| crystal | case | theory | remark | infrared intensity (per cell, summed over both in-plane directions) [km/mol] |
|---|---|---|---|---|
| amorphous SiO2 surface with 4.1 OH groups per nm² | band of the antisymmetric C-H stretch of CH2 bonded to C and Si (mixed with the antisymmetric C-H stretch of CH2 bonded to two C; one mode per cell) at the reacting site after the step O-H* + O-Si(nPr)Cl2* → (O)2Si(nPr)Cl* + HCl (earlier: Si(nPr)Cl3 binds at O-H and loses Cl as HCl), 1.5 nm² cell | DFT-PBEsol | not checked against measurements; one small patch, and a learned potential made the glass; the product may have lower forms; rough, from few k-points | 1.6 |